Calculations on Ca3GaN (Pm-3m) with SevenNet-l3i5 (machine-learned potential) yield an E_form of -0.64 eV per atom. Calculations on tetragonal Ba4 Bi1 O1 P1 (I4mm) with HSE06 yield an E_form of -1.59 eV per atom. With mBEEF, we obtain for monoclinic Ag1 In1 O8 Se2 (C2/m) an E_form of -0.98 eV per atom. With TM, we obtain for rhombohedral As1 B5 N2 P2 (R3m) (remark: doubtful: it includes the strain energy of another functional's geometry) an E_form of -0.09 eV per atom. With PET-OMAD-S (machine-learned potential), we obtain for tetragonal Cu2 Hg1 Sn1 Te4 (I-42m) an E_form of -0.10 eV per atom. With GGA-PBEsol, we obtain for monoclinic Bi4 Ga1 In5 P2 (C2) an E_form of 0.01 eV per atom. With r²SCAN, we obtain for trigonal Pb1 S1 Se3 Zn3 (P3m1) an E_form of -0.73 eV per atom. Calculations on tetragonal Ca2 Cs1 P2 Rb1 (P4mm) with GGA-PBEsol yield an E_form of -0.82 eV per atom.